Q: What does GGA-PBEsol give for a (001) thin film of HfC (film thickness ~9 Å)?
A: The WF is 4.06 eV.

Task: estimate the GGA-PBE result for a neutral Mo vacancy (next to 6 Se) in a sheet of Mo4Se7S (36-atom cell).
Answer: largest local spin magnetic moment μ_spin 0.167 Bohr magnetons

Task: estimate the MACE-MPA-0 (machine-learned potential) result for Co(Ru) in fcc Ru (1/27 substitution).
Answer: substitution energy 0.36 eV

Task: estimate the mBJ result for a neutral Ge vacancy in Ge3Si3N8 (P-6) (28-atom cell).
Answer: net spin magnetisation per cell 4 Bohr magnetons and largest local spin magnetic moment μ_spin 0.614 Bohr magnetons